Calculated properties

- IrF₃ (R-3c, No. 167): r2SCAN electron polaron mass 4.7 m0, hole polaron effective mass 3.2 m0
- V₄AuGaC₂ (P-6m2, No. 187): r2SCAN carbon electric field gradient (Vzz) 0.08 ×10²¹ V/m²
- SrLaTa₂O₃N₃ (P1, No. 1): HSE06+SOC intrinsic charge-carrier density (ni, 900 K) 5.8e+14 cm⁻³
- Cu₂MnSnTe₂S₂ (C2, No. 5): r2SCAN+SOC orbital moment of Mn with magnetisation in the [0.52 0 1] direction 0.021 μ_B, orbital moment μL of Mn for b-axis magnetisation 0.012 μ_B
- Sc₂Rh₅Ir (Pbam, No. 55): r2SCAN iridium electric field gradient (Vzz) -10.9 ×10²¹ V/m², EFG asymmetry (Ir) 0.06
- Ba₂CuIr₃O₁₂ (P-1, No. 2): r2SCAN+U magnetic moment per atom 0.01 Bohr magnetons per atom
- monoclinic SrNb₂O₆, substitutional Li impurity at the Sr site (Li_Sr), growth conditions giving the lowest defect formation energy: r2SCAN with HSE06 band edges E_form at the VBM (q = +2) -0.06 eV
- La₂Au₆Zn (P-3m1, No. 164), 197Au nuclear gamma resonance (NGR) spectrum: r2SCAN Au quadrupole splitting -1.08 mm/s, gold electric field gradient (Vzz) -9.70 ×10²¹ V/m², EFG asymmetry (Au) 0.54